| Crystal | System | Functional | Remark | Segregation energy from the same defect in bulk TiSi2 (negative if bound) [eV] |
|---|---|---|---|---|
| diffusion of the pair of substitutional S and a vacancy on Si sites along the coincidence interface of C54 TiSi2(001) with N-terminated wurtzite AlN(000-1) | interface built from 4 and 9 surface cells respectively, rotated 0.1° relative to each other, AlN strain components 2.5% and 1.9%, shortest cell edge a and longest c | RPBE | the same calculation in r2SCAN missed its lab check; an idealized interface | -1.87 |